{"compound": "thulium manganese germanide (TmMnGe)", "space_group": "#189", "method": "DFT (r2SCAN)", "maximum ρλ over the transport axes [×10⁻¹⁶ Ω m²]": 79.7}
{"compound": "intermetallic LaPd2Au2Zn", "space_group": "#65", "method": "DFT (r2SCAN)", "maximum ρλ over the transport axes [×10⁻¹⁶ Ω m²]": 25.7}
{"compound": "strontium gallium titanium oxide (Sr3GaTi2O9)", "space_group": "#164", "method": "DFT (r2SCAN)", "maximum ρλ over the transport axes [×10⁻¹⁶ Ω m²]": 38.5, "degree of transport spin polarisation [%]": -94}
{"compound": "scandium ruthenium antimonide (ScRuSb2)", "space_group": "#129", "method": "DFT (r2SCAN)", "maximum ρλ over the transport axes [×10⁻¹⁶ Ω m²]": 31.7}
{"compound": "strontium ruthenium iridium boride (SrRuIrB2)", "space_group": "#119", "method": "DFT (r2SCAN)", "maximum ρλ over the transport axes [×10⁻¹⁶ Ω m²]": 65.9}
{"compound": "LaNiIrAl5", "space_group": "Imm2", "method": "DFT (r2SCAN)", "maximum ρλ over the transport axes [×10⁻¹⁶ Ω m²]": 24.6}
{"compound": "ordered Pd3Te0.5Se0.5", "space_group": "#38", "method": "DFT (r2SCAN)", "maximum ρλ over the transport axes [×10⁻¹⁶ Ω m²]": 25.2}
{"compound": "intermetallic YMg2Pd", "space_group": "#63", "method": "DFT (r2SCAN)", "maximum ρλ over the transport axes [×10⁻¹⁶ Ω m²]": 26.6}